Simulation summary

Compound, Space group, Method, Electron mean free path at 300 K [nm]
Ni2Ga2Ge, No. 164, "phonons alone in PBEsol, at 300 K", 15.0
LaMgPd, No. 189, "phonons alone in PBEsol, at 300 K", 4.0
Zr2SiSb3, No. 115, "phonons alone in PBEsol, at 300 K", 10.8
tetragonal YC2, -, "phonons alone in PBEsol, at 300 K", 8.3
NiZn, Pmma, "phonons alone in PBEsol, at 300 K", 19.6
Li2AuAl, No. 216, "phonons alone in PBEsol, at 300 K", 13.8
Pd2HgZn, No. 139, "phonons alone in PBEsol, at 300 K", 30.3
Ni3Pb2S2, R-3m, "phonons alone in PBEsol, at 300 K", 7.4